DFT results

HSE06 gives the (010) surface plane of LuB2C (Pbam) (13.5 Å film) (remark: doubtful: it includes the strain energy of another functional's geometry) a surface energy per unit area of 3.11 J/m².